{"formula": "BaSnTeO₆", "sg": "P312", "case": "at 300 K", "xc": "r²SCAN", "frequency below which phonons contribute 50% of κL in 100 nm grains [1/cm]": 74, "frequency below which phonons contribute 90% of κL in 100 nm grains [1/cm]": 245}
{"formula": "Cs2IrOCl5", "sg": "Cmcm", "xc": "r2SCAN+rVV10", "root mean square displacement (RMSD) of O along the crystallographic a axis at 298 K [Å]": 0.219, "rms displacement of O along the b axis at 298 K [Å]": 0.134, "rms displacement of O along c at 298 K [Å]": 0.180, "root mean square displacement (RMSD) of Cl along the crystallographic a axis at 298 K [Å]": 0.144, "rms displacement of Cl along the b axis at 298 K [Å]": 0.180, "rms displacement of Cl along c at 298 K [Å]": 0.162}
{"formula": "Cd₃ZnTe₄", "sg": "I4̄2m", "xc": "r²SCAN", "ordinary refractive index": 2.760, "refractive index for light polarized along the c axis": 2.750}
{"formula": "Sn₂ClF₃", "sg": "P2₁3", "xc": "r²SCAN", "square of the largest thickness-shear coupling factor k [%]": 4.8, "largest effective transverse piezoelectric coefficient of a clamped film [C m⁻²]": 0.42, "max. energy harvesting FoM [GPa]": 0.59}